According to r2SCAN+D3(BJ), Ti<sub>5</sub>SSe<sub>9</sub> [P3m1] has a density ρ of 5.050 g cm⁻³, an average nearest-neighbour interatomic distance of 2.527 Å, a lattice constant a of 3.519 Å, a length of lattice vector c of 30.11 Å and a mean Ti-site bond distance (CN = 6) of 2.532 Å.
According to DFT-PBEsol, Fe2InSi [P4/mmm] has a density ρ of 8.366 g cm⁻³, an average nearest-neighbour interatomic distance of 2.463 Å, a lattice constant a of 2.813 Å, a length of lattice vector c of 6.385 Å and a mean In-site bond distance (CN = 14) of 2.839 Å.
At the DFT-PBEsol level, MnNi<sub>6</sub>In [P4/mmm] shows a density ρ of 9.331 g cm⁻³, an average nearest-neighbour interatomic distance of 2.482 Å, a lattice constant a of 3.607 Å, a length of lattice vector c of 7.139 Å and a mean Ni-site bond distance (CN = 12) of 2.543 Å.
According to DFT-PBEsol, CeNiAlSn<sub>3</sub> [Cmcm] has a density ρ of 7.621 g cm⁻³, an average nearest-neighbour interatomic distance of 2.680 Å, a lattice constant a of 4.281 Å, a cell parameter along the b axis of 17.67 Å, a length of lattice vector c of 6.706 Å and a Sn-site bond distance averaged over the first neighbor shell of 3.008 Å.
At the DFT-r2SCAN level, BaAg<sub>2</sub>AlTe<sub>4</sub> [I-42m] shows a density ρ of 5.774 g cm⁻³, an average nearest-neighbour interatomic distance of 2.793 Å, a lattice constant a of 7.646 Å, a length of lattice vector c of 8.761 Å and a mean Te-site bond distance (CN = 3) of 2.771 Å.
According to DFT-PBEsol, MnFe<sub>5</sub>Ga<sub>4</sub> [P4/mmm] has a density ρ of 8.938 g cm⁻³, an average nearest-neighbour interatomic distance of 2.446 Å, a lattice constant a of 2.829 Å, a length of lattice vector c of 14.23 Å and a Fe-site bond distance averaged over the first neighbor shell of 2.538 Å.
At the r2SCAN+rVV10 level, TaSn<sub>2</sub>S<sub>4</sub>Se<sub>2</sub> [C2/m] shows a density ρ of 5.528 g cm⁻³, an average nearest-neighbour interatomic distance of 2.538 Å, a lattice constant a of 19.71 Å, a cell parameter along the b axis of 3.594 Å, a length of lattice vector c of 5.975 Å and an angle β between the conventional lattice vectors a and c of 90.28 °.
At the DFT-r2SCAN level, CaPd<sub>3</sub>Si<sub>2</sub> [P6/mmm] shows a density ρ of 6.736 g cm⁻³, an average nearest-neighbour interatomic distance of 2.606 Å, a lattice constant a of 5.614 Å, a length of lattice vector c of 3.753 Å and a mean Pd-site bond distance (CN = 8) of 2.643 Å.
At the DFT-r2SCAN level, Ir3PdCu2 [P4mm] shows a density ρ of 16.57 g cm⁻³, an average nearest-neighbour interatomic distance of 2.604 Å, a lattice constant a of 2.723 Å, a length of lattice vector c of 10.95 Å and a mean Pd-site bond distance (CN = 12) of 2.750 Å.
According to DFT-r2SCAN, BaMoV<sub>2</sub>O<sub>8</sub> [P-3m1] has a density ρ of 4.013 g cm⁻³, an average nearest-neighbour interatomic distance of 1.824 Å, a lattice constant a of 5.556 Å, a length of lattice vector c of 7.169 Å and a mean Mo-site bond distance (CN = 6) of 1.972 Å.
At the DFT-PBEsol level, Ca2RuPdZn [Imm2] shows a density ρ of 5.821 g cm⁻³, an average nearest-neighbour interatomic distance of 2.695 Å, a lattice constant a of 4.163 Å, a cell parameter along the b axis of 8.678 Å, a length of lattice vector c of 5.575 Å and a mean Ru-site bond distance (CN = 10) of 2.862 Å.
At the DFT-r2SCAN level, V4Re3 [R-3m] shows a density ρ of 13.16 g cm⁻³, an average nearest-neighbour interatomic distance of 2.604 Å, a lattice constant a of 4.254 Å, a length of lattice vector c of 18.41 Å and a mean Re-site bond distance (CN = 8) of 2.611 Å.